Computed values

C9H6N12S4Zn4 (R3m) / r2SCAN+rVV10 / average Bader charge of Zn: 1.22 e / average Bader charge of C: 0.90 e / average Bader charge of N: -1.13 e / average Bader charge of H: 0.16 e / average Bader charge of S: -0.10 e
Bi3Te2Se2 (C2/m) / r2SCAN+rVV10 / average Bader charge of Bi: 0.84 e / average Bader charge of Te: -0.47 e / average Bader charge of Se: -0.79 e
FeTaO4 (P2/c) / r2SCAN+U / average Bader charge of Fe: 2.00 e / average Bader charge of Ta: 3.02 e / average Bader charge of O: -1.26 e
beta′-Mg9Si5 / r²SCAN / average Bader charge of Mg: 1.55 e / average Bader charge of Si: -2.79 e
Li4RhPdCd2 (P-4m2) / r²SCAN / average Bader charge of Li: 0.85 e / average Bader charge of Rh: -1.39 e / average Bader charge of Pd: -1.23 e / average Bader charge of Cd: -0.40 e
CaCuGa6 (P4/mmm) / r²SCAN / average Bader charge of Ca: 1.40 e / average Bader charge of Cu: -0.41 e / average Bader charge of Ga: -0.16 e
Ba3IrN3 (P63/m) / r²SCAN / average Bader charge of Ba: 1.25 e / average Bader charge of Ir: 0.51 e / average Bader charge of N: -1.37 e
Y2NiC4 (Ibam) / r²SCAN / average Bader charge of Y: 1.88 e / average Bader charge of Ni: 0.37 e / average Bader charge of C: -1.03 e